* dmbd release from adsorbed Ru(dmbd)(CO)₃, Ru(dmbd)(CO)₃* → Ru(CO)₃* + dmbd*, on Ru(0001) at a NH precoverage of 3.8 nm⁻², 1.59 nm² cell, dmbd: 2,3-dimethylbutadiene: optB88-vdW//rev-vdW-DF2 (remark: the same calculation in rev-vdW-DF2 missed its lab check on clean surfaces' barriers; a ligand is bound by another atom than usual; a lower path may have been missed; only an estimate, as no saddle converged) activation barrier from the adsorbed reactant 1.77 eV